Task: estimate the r2SCAN+SOC + Boltzmann transport with a constant mean free path result for MoAs<sub>2</sub> in C2/m, no. 12 (r2SCAN structure, axes b < c < a) (remark: the same calculation in r2SCAN missed its lab check; a component's sign depends on the scattering that is assumed; so anisotropic that a polycrystal's value can lie far from the mean).
Answer: ordinary R<sub>H</sub> at 295 K (low-field limit, directional average, negative if electron-like) -2.18 ×10⁻¹⁰ m³/C

Task: estimate the r2SCAN+SOC + Boltzmann transport with a constant mean free path result for Ti2Ni-type Hf<sub>2</sub>Co (r2SCAN structure) (remark: the same calculation in r2SCAN missed its lab check).
Answer: 295 K ordinary Hall coeff. (low field, − for electrons, + for holes) 0.866 ×10⁻¹⁰ m³/C

Task: estimate the PBEsol + Boltzmann transport with a constant relaxation time result for CaIn in Pm-3m (r2SCAN structure) (remark: the same calculation in r2SCAN missed its lab check on Hall coefficients for a constant mean free path; the lattice has imaginary phonons at 295 K in one or more functionals; the mean Hall coefficient's sign depends on the scattering that is assumed).
Answer: 295 K ordinary Hall coeff. (low field, − for electrons, + for holes) -0.025 ×10⁻¹⁰ m³/C

Q: What does RPBE + Boltzmann transport with electron-phonon scattering give for HfCd in P4/nmm, no. 129 (remark: the same calculation in r2SCAN missed its lab check on Hall coefficients for a constant mean free path)?
A: The ordinary R<sub>H</sub> at 295 K (H ∥ a, low-field limit, negative if electron-like) is 5.64 ×10⁻¹⁰ m³/C, the R<sub>H</sub> (ordinary, B → 0, B ∥ c, T = 295 K, negative if electron-like) is 1.40 ×10⁻¹⁰ m³/C, the ordinary R<sub>H</sub> at 295 K (low-field limit, directional average, negative if electron-like) is 4.23 ×10⁻¹⁰ m³/C and the phonon-limited μ<sub>H</sub> at 295 K (from directional averages) is 18 cm2/V·s.

Task: estimate the HSE06 + Boltzmann transport with a constant relaxation time result for Pd3In in Pm-3m (r2SCAN structure) (remark: the same calculation in r2SCAN missed its lab check on Hall coefficients for a constant mean free path; the mean Hall coefficient's sign depends on the scattering that is assumed).
Answer: 295 K ordinary Hall coeff. (low field, − for electrons, + for holes) -2.00 ×10⁻¹⁰ m³/C

Q: What does HSE06 + Boltzmann transport with a constant relaxation time give for Zr3NiO in Cmcm (r2SCAN structure, axes a < c < b) (remark: the same calculation in r2SCAN missed its lab check on Hall coefficients for a constant mean free path; a component's sign depends on the scattering that is assumed)?
A: The ordinary R<sub>H</sub> at 295 K (H ∥ a, low-field limit, negative if electron-like) is -2.71 ×10⁻¹⁰ m³/C, the ordinary low-field Hall coefficient R<sub>H</sub> for B ∥ b at 295 K (negative for electrons) is -1.42 ×10⁻¹⁰ m³/C, the R<sub>H</sub> (ordinary, B → 0, B ∥ c, T = 295 K, negative if electron-like) is -1.43 ×10⁻¹⁰ m³/C and the ordinary R<sub>H</sub> at 295 K (low-field limit, directional average, negative if electron-like) is -1.85 ×10⁻¹⁰ m³/C.

Q: What does HSE06 + Boltzmann transport with a constant relaxation time give for Zr<sub>2</sub>Cd in I4/mmm, no. 139 (r2SCAN structure) (remark: the same calculation in r2SCAN missed its lab check on Hall coefficients for a constant mean free path; a component's sign depends on the scattering that is assumed)?
A: The ordinary R<sub>H</sub> at 295 K (H ∥ a, low-field limit, negative if electron-like) is 8.62 ×10⁻¹⁰ m³/C, the R<sub>H</sub> (ordinary, B → 0, B ∥ c, T = 295 K, negative if electron-like) is -1.34 ×10⁻¹⁰ m³/C and the ordinary R<sub>H</sub> at 295 K (low-field limit, directional average, negative if electron-like) is 5.30 ×10⁻¹⁰ m³/C.

Q: What does LAK + Boltzmann transport with a constant relaxation time give for YPd2Al in P63/mmc (r2SCAN structure) (remark: the same calculation in r2SCAN missed its lab check on Hall coefficients for a constant mean free path; the mean Hall coefficient's sign depends on the scattering that is assumed)?
A: The ordinary R<sub>H</sub> at 295 K (H ∥ a, low-field limit, negative if electron-like) is 0.354 ×10⁻¹⁰ m³/C, the R<sub>H</sub> (ordinary, B → 0, B ∥ c, T = 295 K, negative if electron-like) is 0.357 ×10⁻¹⁰ m³/C and the ordinary R<sub>H</sub> at 295 K (low-field limit, directional average, negative if electron-like) is 0.355 ×10⁻¹⁰ m³/C.

Task: estimate the LAK + Boltzmann transport with a constant mean free path result for lacunar spinel GaTa<sub>4</sub>Se<sub>8</sub> (r2SCAN structure) (remark: the same calculation in r2SCAN missed its lab check).
Answer: 295 K ordinary Hall coeff. (low field, − for electrons, + for holes) -11.8 ×10⁻¹⁰ m³/C

Task: estimate the r2SCAN + Boltzmann transport with a constant relaxation time result for Mo<sub>3</sub>Te<sub>4</sub> in R-3, no. 148 (r2SCAN structure) (remark: this method missed its lab check on Hall coefficients for a constant mean free path; the mean Hall coefficient's sign depends on the scattering that is assumed).
Answer: ordinary R<sub>H</sub> at 295 K (H ∥ a, low-field limit, negative if electron-like) -22.5 ×10⁻¹⁰ m³/C, R<sub>H</sub> (ordinary, B → 0, B ∥ c, T = 295 K, negative if electron-like) 29.2 ×10⁻¹⁰ m³/C and ordinary R<sub>H</sub> at 295 K (low-field limit, directional average, negative if electron-like) -5.30 ×10⁻¹⁰ m³/C

Q: What does r2SCAN+SOC + Boltzmann transport with a constant relaxation time give for RbTe<sub>2</sub>O<sub>6</sub> in Fd-3m, no. 227 (r2SCAN structure) (remark: the same calculation in r2SCAN missed its lab check on Hall coefficients for a constant mean free path; its Fermi surface is small, so slight doping could change this greatly; the mean Hall coefficient's sign depends on the scattering that is assumed)?
A: The 295 K ordinary Hall coeff. (low field, − for electrons, + for holes) is -20.7 ×10⁻¹⁰ m³/C.

Task: estimate the r2SCAN + Boltzmann transport with a constant relaxation time result for hexagonal ZrP in P63/mmc (r2SCAN structure) (remark: this method missed its lab check on Hall coefficients for a constant mean free path).
Answer: ordinary R<sub>H</sub> at 295 K (H ∥ a, low-field limit, negative if electron-like) -16.4 ×10⁻¹⁰ m³/C, R<sub>H</sub> (ordinary, B → 0, B ∥ c, T = 295 K, negative if electron-like) -5.33 ×10⁻¹⁰ m³/C and ordinary R<sub>H</sub> at 295 K (low-field limit, directional average, negative if electron-like) -12.7 ×10⁻¹⁰ m³/C

Task: estimate the r2SCAN + Boltzmann transport with a constant relaxation time result for CaAu<sub>2</sub>Ge<sub>2</sub> in I4/mmm, no. 139 (r2SCAN structure) (remark: this method missed its lab check on Hall coefficients for a constant mean free path).
Answer: ordinary R<sub>H</sub> at 295 K (H ∥ a, low-field limit, negative if electron-like) 1.31 ×10⁻¹⁰ m³/C, R<sub>H</sub> (ordinary, B → 0, B ∥ c, T = 295 K, negative if electron-like) -0.481 ×10⁻¹⁰ m³/C and ordinary R<sub>H</sub> at 295 K (low-field limit, directional average, negative if electron-like) 0.713 ×10⁻¹⁰ m³/C

Task: estimate the PBEsol + Boltzmann transport with a constant mean free path result for CsC8 in P6/mmm (r2SCAN structure) (remark: the same calculation in r2SCAN missed its lab check; so anisotropic that a polycrystal's value can lie far from the mean).
Answer: ordinary R<sub>H</sub> at 295 K (H ∥ a, low-field limit, negative if electron-like) -8.56 ×10⁻¹⁰ m³/C, R<sub>H</sub> (ordinary, B → 0, B ∥ c, T = 295 K, negative if electron-like) 1.11 ×10⁻¹⁰ m³/C and ordinary R<sub>H</sub> at 295 K (low-field limit, directional average, negative if electron-like) -5.34 ×10⁻¹⁰ m³/C

Task: estimate the RPBE + Boltzmann transport with electron-phonon scattering result for AlB2-type ZrB<sub>2</sub> (remark: the same calculation in r2SCAN missed its lab check on Hall coefficients for a constant mean free path).
Answer: ordinary R<sub>H</sub> at 295 K (H ∥ a, low-field limit, negative if electron-like) -24.5 ×10⁻¹⁰ m³/C, R<sub>H</sub> (ordinary, B → 0, B ∥ c, T = 295 K, negative if electron-like) -14.2 ×10⁻¹⁰ m³/C, ordinary R<sub>H</sub> at 295 K (low-field limit, directional average, negative if electron-like) -21.1 ×10⁻¹⁰ m³/C and phonon-limited μ<sub>H</sub> at 295 K (from directional averages) 400 cm2/V·s

Task: estimate the r2SCAN+SOC + Boltzmann transport with a constant mean free path result for Heusler Ni<sub>2</sub>NbAl (r2SCAN structure) (remark: the same calculation in r2SCAN missed its lab check; the lattice has imaginary phonons at 295 K in one or more functionals).
Answer: 295 K ordinary Hall coeff. (low field, − for electrons, + for holes) 3.01 ×10⁻¹⁰ m³/C

Task: estimate the PBEsol + Boltzmann transport with a constant mean free path result for TlCuSe2 in I-42d (r2SCAN structure) (remark: the same calculation in r2SCAN missed its lab check; its Fermi surface is small, so slight doping could change this greatly; it has a gap, or nearly one, in some functional, so may be no metal).
Answer: ordinary R<sub>H</sub> at 295 K (H ∥ a, low-field limit, negative if electron-like) -169 ×10⁻¹⁰ m³/C, R<sub>H</sub> (ordinary, B → 0, B ∥ c, T = 295 K, negative if electron-like) -341 ×10⁻¹⁰ m³/C and ordinary R<sub>H</sub> at 295 K (low-field limit, directional average, negative if electron-like) -226 ×10⁻¹⁰ m³/C

Q: What does LAK + Boltzmann transport with a constant mean free path give for Cu<sub>2</sub>As in P4/nmm, no. 129 (r2SCAN structure) (remark: the same calculation in r2SCAN missed its lab check)?
A: The ordinary R<sub>H</sub> at 295 K (H ∥ a, low-field limit, negative if electron-like) is 0.408 ×10⁻¹⁰ m³/C, the R<sub>H</sub> (ordinary, B → 0, B ∥ c, T = 295 K, negative if electron-like) is 1.61 ×10⁻¹⁰ m³/C and the ordinary R<sub>H</sub> at 295 K (low-field limit, directional average, negative if electron-like) is 0.808 ×10⁻¹⁰ m³/C.

Task: estimate the HSE06 + Boltzmann transport with a constant relaxation time result for Lu<sub>3</sub>Ni<sub>2</sub>Ge<sub>3</sub> in Cmcm, no. 63 (r2SCAN structure, axes a < b < c) (remark: the same calculation in r2SCAN missed its lab check on Hall coefficients for a constant mean free path; so anisotropic that a polycrystal's value can lie far from the mean).
Answer: ordinary R<sub>H</sub> at 295 K (H ∥ a, low-field limit, negative if electron-like) -7.58 ×10⁻¹⁰ m³/C, ordinary low-field Hall coefficient R<sub>H</sub> for B ∥ b at 295 K (negative for electrons) 7.56 ×10⁻¹⁰ m³/C, R<sub>H</sub> (ordinary, B → 0, B ∥ c, T = 295 K, negative if electron-like) 11.8 ×10⁻¹⁰ m³/C and ordinary R<sub>H</sub> at 295 K (low-field limit, directional average, negative if electron-like) 3.91 ×10⁻¹⁰ m³/C

Q: What does RPBE + Boltzmann transport with electron-phonon scattering give for β′-AgZn in Pm-3m (remark: the same calculation in r2SCAN missed its lab check on Hall coefficients for a constant mean free path; the functionals disagree on the Hall coefficient's sign)?
A: The 295 K ordinary Hall coeff. (low field, − for electrons, + for holes) is -0.081 ×10⁻¹⁰ m³/C and the Hall mobility limited by electron-phonon scattering at T = 295 K is 1.1 cm2/V·s.

Task: estimate the PBEsol + Boltzmann transport with a constant relaxation time result for NbRuB in Pmma (r2SCAN structure, axes b < c < a) (remark: the same calculation in r2SCAN missed its lab check on Hall coefficients for a constant mean free path; a component's sign depends on the scattering that is assumed; so anisotropic that a polycrystal's value can lie far from the mean).
Answer: ordinary R<sub>H</sub> at 295 K (H ∥ a, low-field limit, negative if electron-like) 1.53 ×10⁻¹⁰ m³/C, ordinary low-field Hall coefficient R<sub>H</sub> for B ∥ b at 295 K (negative for electrons) -9.36 ×10⁻¹⁰ m³/C, R<sub>H</sub> (ordinary, B → 0, B ∥ c, T = 295 K, negative if electron-like) -1.98 ×10⁻¹⁰ m³/C and ordinary R<sub>H</sub> at 295 K (low-field limit, directional average, negative if electron-like) -3.27 ×10⁻¹⁰ m³/C

Task: estimate the r2SCAN+SOC + Boltzmann transport with a constant relaxation time result for CaPtIn in Pnma (r2SCAN structure, axes b < a < c) (remark: the same calculation in r2SCAN missed its lab check on Hall coefficients for a constant mean free path; so anisotropic that a polycrystal's value can lie far from the mean).
Answer: ordinary R<sub>H</sub> at 295 K (H ∥ a, low-field limit, negative if electron-like) 6.00 ×10⁻¹⁰ m³/C, ordinary low-field Hall coefficient R<sub>H</sub> for B ∥ b at 295 K (negative for electrons) -0.339 ×10⁻¹⁰ m³/C, R<sub>H</sub> (ordinary, B → 0, B ∥ c, T = 295 K, negative if electron-like) 3.47 ×10⁻¹⁰ m³/C and ordinary R<sub>H</sub> at 295 K (low-field limit, directional average, negative if electron-like) 3.04 ×10⁻¹⁰ m³/C

Task: estimate the HSE06 + Boltzmann transport with a constant relaxation time result for SrCd2 in Imma (r2SCAN structure, axes a < b < c) (remark: the same calculation in r2SCAN missed its lab check on Hall coefficients for a constant mean free path).
Answer: ordinary R<sub>H</sub> at 295 K (H ∥ a, low-field limit, negative if electron-like) -2.17 ×10⁻¹⁰ m³/C, ordinary low-field Hall coefficient R<sub>H</sub> for B ∥ b at 295 K (negative for electrons) 5.62 ×10⁻¹⁰ m³/C, R<sub>H</sub> (ordinary, B → 0, B ∥ c, T = 295 K, negative if electron-like) 2.05 ×10⁻¹⁰ m³/C and ordinary R<sub>H</sub> at 295 K (low-field limit, directional average, negative if electron-like) 1.84 ×10⁻¹⁰ m³/C

Task: estimate the PBEsol + Boltzmann transport with a constant mean free path result for LaIr3Ge2 in P6/mmm (r2SCAN structure) (remark: the same calculation in r2SCAN missed its lab check; so anisotropic that a polycrystal's value can lie far from the mean).
Answer: ordinary R<sub>H</sub> at 295 K (H ∥ a, low-field limit, negative if electron-like) 3.42 ×10⁻¹⁰ m³/C, R<sub>H</sub> (ordinary, B → 0, B ∥ c, T = 295 K, negative if electron-like) -13.2 ×10⁻¹⁰ m³/C and ordinary R<sub>H</sub> at 295 K (low-field limit, directional average, negative if electron-like) -2.12 ×10⁻¹⁰ m³/C

Task: estimate the LAK + Boltzmann transport with a constant mean free path result for Pd7Ga3 in C2/m (r2SCAN structure, axes b < c < a) (remark: the same calculation in r2SCAN missed its lab check; so anisotropic that a polycrystal's value can lie far from the mean).
Answer: ordinary R<sub>H</sub> at 295 K (low-field limit, directional average, negative if electron-like) 0.407 ×10⁻¹⁰ m³/C

Q: What does r2SCAN+SOC + Boltzmann transport with a constant relaxation time give for A15 Mo<sub>3</sub>Ir (r2SCAN structure) (remark: the same calculation in r2SCAN missed its lab check on Hall coefficients for a constant mean free path; the lattice has imaginary phonons at 295 K in one or more functionals; the mean Hall coefficient's sign depends on the scattering that is assumed)?
A: The 295 K ordinary Hall coeff. (low field, − for electrons, + for holes) is -1.13 ×10⁻¹⁰ m³/C.

Task: estimate the PBEsol + Boltzmann transport with a constant mean free path result for SrIn<sub>4</sub> in I4/mmm, no. 139 (r2SCAN structure) (remark: the same calculation in r2SCAN missed its lab check; so anisotropic that a polycrystal's value can lie far from the mean).
Answer: ordinary R<sub>H</sub> at 295 K (H ∥ a, low-field limit, negative if electron-like) -2.28 ×10⁻¹⁰ m³/C, R<sub>H</sub> (ordinary, B → 0, B ∥ c, T = 295 K, negative if electron-like) 10.7 ×10⁻¹⁰ m³/C and ordinary R<sub>H</sub> at 295 K (low-field limit, directional average, negative if electron-like) 2.03 ×10⁻¹⁰ m³/C

Task: estimate the r2SCAN + Boltzmann transport with a constant mean free path result for CaCu5-type YCu<sub>5</sub> (r2SCAN structure) (remark: this method missed its lab check; so anisotropic that a polycrystal's value can lie far from the mean).
Answer: ordinary R<sub>H</sub> at 295 K (H ∥ a, low-field limit, negative if electron-like) -0.607 ×10⁻¹⁰ m³/C, R<sub>H</sub> (ordinary, B → 0, B ∥ c, T = 295 K, negative if electron-like) -3.24 ×10⁻¹⁰ m³/C and ordinary R<sub>H</sub> at 295 K (low-field limit, directional average, negative if electron-like) -1.49 ×10⁻¹⁰ m³/C

Task: estimate the r2SCAN + Boltzmann transport with a constant relaxation time result for HfNiGe in Pnma, no. 62 (r2SCAN structure, axes b < a < c) (remark: this method missed its lab check on Hall coefficients for a constant mean free path; so anisotropic that a polycrystal's value can lie far from the mean).
Answer: ordinary R<sub>H</sub> at 295 K (H ∥ a, low-field limit, negative if electron-like) -158 ×10⁻¹⁰ m³/C, ordinary low-field Hall coefficient R<sub>H</sub> for B ∥ b at 295 K (negative for electrons) 31.6 ×10⁻¹⁰ m³/C, R<sub>H</sub> (ordinary, B → 0, B ∥ c, T = 295 K, negative if electron-like) 111 ×10⁻¹⁰ m³/C and ordinary R<sub>H</sub> at 295 K (low-field limit, directional average, negative if electron-like) -5.00 ×10⁻¹⁰ m³/C

Task: estimate the LAK + Boltzmann transport with a constant relaxation time result for SrCo<sub>2</sub>Al<sub>9</sub> in P6/mmm, no. 191 (r2SCAN structure) (remark: the same calculation in r2SCAN missed its lab check on Hall coefficients for a constant mean free path).
Answer: ordinary R<sub>H</sub> at 295 K (H ∥ a, low-field limit, negative if electron-like) 11.4 ×10⁻¹⁰ m³/C, R<sub>H</sub> (ordinary, B → 0, B ∥ c, T = 295 K, negative if electron-like) 11.0 ×10⁻¹⁰ m³/C and ordinary R<sub>H</sub> at 295 K (low-field limit, directional average, negative if electron-like) 11.3 ×10⁻¹⁰ m³/C

Q: What does r2SCAN+SOC + Boltzmann transport with a constant relaxation time give for Sc<sub>5</sub>Rh<sub>2</sub>In<sub>4</sub> in Pbam, no. 55 (r2SCAN structure, axes c < a < b) (remark: the same calculation in r2SCAN missed its lab check on Hall coefficients for a constant mean free path; a component's sign depends on the scattering that is assumed; so anisotropic that a polycrystal's value can lie far from the mean)?
A: The ordinary R<sub>H</sub> at 295 K (H ∥ a, low-field limit, negative if electron-like) is 0.043 ×10⁻¹⁰ m³/C, the ordinary low-field Hall coefficient R<sub>H</sub> for B ∥ b at 295 K (negative for electrons) is -0.125 ×10⁻¹⁰ m³/C, the R<sub>H</sub> (ordinary, B → 0, B ∥ c, T = 295 K, negative if electron-like) is -6.18 ×10⁻¹⁰ m³/C and the ordinary R<sub>H</sub> at 295 K (low-field limit, directional average, negative if electron-like) is -2.09 ×10⁻¹⁰ m³/C.

Q: What does HSE06 + Boltzmann transport with a constant mean free path give for MgCu2-type BaPt<sub>2</sub> (r2SCAN structure) (remark: the same calculation in r2SCAN missed its lab check; the mean Hall coefficient's sign depends on the scattering that is assumed)?
A: The 295 K ordinary Hall coeff. (low field, − for electrons, + for holes) is -3.76 ×10⁻¹⁰ m³/C.